Calculated properties

SG4 gives Ba2Sr2P2O (#139) a harmonic mean of the directional hole effective masses of 0.280 m₀.

r²SCAN predicts that the (100) surface of UCuPO (P4/nmm) (5.6 Å film) (remark: doubtful: it includes the strain energy of another functional's geometry) has a specific surface energy of 1.3 J/m².